compound	space group	case	theory	result
AuAgS2	No. 12	+2% strain along [100], no Poisson relaxation	DFT-LDA	density of states within about 0.2 eV of the Fermi level 0.165 states/eV per atom; mean Fermi velocity 4.685 10⁵ m/s; energy relative to the unstrained cell 1.433 meV/atom; uniaxial stress, positive in tension 1.212 GPa
Al3CaGe	No. 8	using the CaGa3Ge cell parameters	r²SCAN	density of states within about 0.2 eV of the Fermi level 0.267 states/eV per atom; Drude plasma energy (mean over directions) 4.572 eV; resistivity times mean free path, ρλ (mean over directions) 20.52 10⁻¹⁶ Ω m²
Hf2SSe2Te	No. 156	-	DFT-LDA	density of states within about 0.2 eV of the Fermi level 0.203 states/eV per atom
AuAgPd2	No. 10	-	GGA-PBEsol	density of states within about 0.2 eV of the Fermi level 0.587 states/eV per atom; mean Fermi velocity 4.803 10⁵ m/s; shear modulus (Hill average) 54.25 GPa; Young's modulus (Hill average) 147.5 GPa; Poisson's ratio (Hill average) 0.360; longitudinal speed of sound in a polycrystal 4.238 km/s